compound & case & method & remark & E_b = E_slab + E_atom − E_slab+atom [eV] \\
\hline
single Sb adatom on α-cristobalite SiO2(101) with 2.4 OSiMe3 and 2.4 OH per nm² & without surface reaction & DFT-PBEsol & the same calculation in r2SCAN+rVV10 missed its lab check; an atom lies within the surface & 0.02 \\
single Mg adatom on β-Si3N4(10-10) with 4.5 NH2 and 4.5 NH per nm² & without surface reaction & HSE06+D3(BJ)//r²SCAN+rVV10 & the same calculation in r2SCAN+rVV10 missed its lab check & 0.51 \\
a single Zn adatom on hydroxylated monoclinic HfO2(-111), with 2.3 terminal OH and 2.3 bridging OH per nm² & unreacted with the surface & rev-vdW-DF2 & the same calculation in r2SCAN+rVV10 missed its lab check & 0.29 \\
one adsorbed iron atom on a dimerized Si(100)-(2×1) surface whose dimer atoms each carry a single hydrogen atom & with any surface reaction taken into account & DFT-PBEsol & the same calculation in r2SCAN+rVV10 missed its lab check; an atom lies within the surface; it reacts with the surface, and a lower structure may well be missing & 4.33 \\
single Mo adatom on bare hexagonal La2O3(0001) & without surface reaction & DFT-PBEsol & the same calculation in r2SCAN+rVV10 missed its lab check & 1.14 \\
a single Mn adatom on bare NiSi(010), in the setting Pnma, whose b is the shortest axis & including any reaction with the surface & RPBE & the same calculation in r2SCAN+rVV10 missed its lab check; it reacts with the surface, and a lower structure may well be missing; the thin slab distorts; the surface is metastable, as it has a lower form & 3.41 \\
a single Ti adatom on bare rutile TiO2(110) & unreacted with the surface & DFT-PBEsol & the same calculation in r2SCAN+rVV10 missed its lab check; the intact adatom is only metastable; depends on the slab's thickness & 6.17 \\
single Nb adatom on bare C54-TiSi2(001) & with any surface reaction taken into account & r²SCAN+rVV10 & this method missed its lab check; may include a change of the surface itself; it reacts with the surface, and a lower structure may well be missing; the thin slab distorts; the surface is metastable, as it has a lower form & 8.69 \\
Re adatom on Rh(111) & without surface reaction & DFT-PBEsol & the same calculation in r2SCAN+rVV10 missed its lab check & 6.09 \\
a single Mg adatom on monolayer MoSe2 & unreacted with the surface & r²SCAN+rVV10 & this method missed its lab check & 0.42 \\
isolated Mg atom adsorbed on the bare Ta termination of θ-TaN(0001) & without surface reaction & DFT-PBEsol & the same calculation in r2SCAN+rVV10 missed its lab check & 2.41 \\
adsorbed Sb monomer on TiN(111) with a full NH overlayer that continues the N sublattice & without surface reaction & DFT-PBEsol & the same calculation in r2SCAN+rVV10 missed its lab check; the intact adatom is only metastable; an idealized termination & 1.16 \\
Zn adatom on Cu(111) & without surface reaction & DFT-PBEsol & the same calculation in r2SCAN+rVV10 missed its lab check & 1.41 \\
Zn/graphene (single adatom) & without surface reaction & rev-vdW-DF2 & the same calculation in r2SCAN+rVV10 missed its lab check & 0.13 \\
single Co adatom on bare Si0.5Ge0.5(100), with buckled dimers (p(2×2)) & with any surface reaction taken into account & rev-vdW-DF2 & the same calculation in r2SCAN+rVV10 missed its lab check; an atom lies within the surface; it reacts with the surface, and a lower structure may well be missing & 4.56 \\
single In adatom on clean GaAs(110) & without surface reaction & HSE06+D3(BJ)//r²SCAN+rVV10 & the same calculation in r2SCAN+rVV10 missed its lab check & 2.13 \\